Calculations on the carbon-calcium pair (C_N–Ca_Al) in wurtzite AlN [P6₃mc] (charge -1, spin 1/2, about C3v symmetry, nucleus: N with 4 Al at 1.87 to 1.90 Å, 2.86 Å from the atom with the most spin, mean of 3 alike) with r2SCAN on HSE06 geometries yield an e²Qq/h (¹⁴N) of 0.21 MHz and a site spin magnetisation (Voronoi-cell integration) of 0.045 electrons.